ωB97X-D3(BJ) predicts that the transition state for the protolysis reaction AlH(CH3)2 + CH3C(O)OH → Al(CH3C(O)O)(CH3)2 + H2 in the gas phase (reaction path with 2S+1 = 1) has a H-H distance (forming bond) of 1.02 Å and a H-H Mayer bond order (forming bond) of 0.45.
ωB97X-D3(BJ) predicts that the transition structure for gas-phase silyl-group transfer between SiH2I2 and SiH2Cl2 to form SiHCl2SiHI2 and H2 (reaction path with 2S+1 = 1) has a H-H distance (forming bond) of 0.99 Å and a H-H Mayer bond order (forming bond) of 0.37.